Computed values

Formula	Space group	Case	Theory	Remark	Result	lab value
Pt5InP(0 0 1) surface	P4/mmm	-	DFT-r2SCAN	-	electron work function 5.55 eV	-
lithium hexafluorohafnate	P-31m	-	DFT-r2SCAN	-	theoretical band gap Eg 8.27 eV	-
AgSc2PTe2	R3m	-	r2SCAN+rVV10	-	density 5.43 g/cm³; cohesive energy 4.47 eV/atom; DOS at the Fermi level 0.145 per eV per atom	-
CaTiBr6	C2	-	rev-vdW-DF2	-	E_compound − E_competing phases 28 meV/atom	-
ZnSe with 25% ZnS, doped with 10^15.3 cm⁻³ Li, grown at 1000 °C with anion share 0.83 and 10^−1 bar of hydrogen, annealed at 500 °C	-	-	our DFT code (r2SCAN)	hydrogen from H2 or its compound with the anion, whichever gives it the lower chemical potential	decimal logarithm of the hole number density per cubic centimetre 17.41; log₁₀ of the concentration of compensating charges in cm⁻³ 12.16; supersaturation of the dopant -1.69 eV	-
Li2MoO4	I-42d	-	DFT-r2SCAN	-	E_form -2.31 eV/atom	Li2MoO4 (hexagonal, R-3): formation enthalpy -1521 kJ/mol
Rh2Pt3Ga(0 0 1) surface	C2/m	-	DFT-r2SCAN	-	electron work function 5.41 eV	-
BaIr2B2	I4/mmm	-	r2SCAN+rVV10	-	magnetic moment per atom 0.00 μB per atom	-
CdRh2S4	Fd-3m	interstitial H atom	r2SCAN+rVV10, against HSE06's band edges	-	depth of the donor charge transition level from the CBM 0.59 eV; acceptor level of interstitial hydrogen above the valence-band maximum 1.72 eV; depth of the deepest CTL from the closest band edge 0.59 eV	-
OV⁰ in 3C-SiC with side C+C+C at (−1.2, −1.2, −1.2)% strain	-	-	ΔSCF r2SCAN	-	ZPL energy 1.090 eV	-
ThNi3Al2	Cmmm	(100) surface, no spin	r2SCAN+rVV10	-	electron work function 3.88 eV	-
Tl knocked out of InP at −2% strain	-	-	VASP (LDA)	-	threshold energy for atomic displacement 11.2 eV; Frenkel pair formation energy 4.77 eV; barrier to recombination 0.426 eV; pair relaxation volume -14.8 Å3	-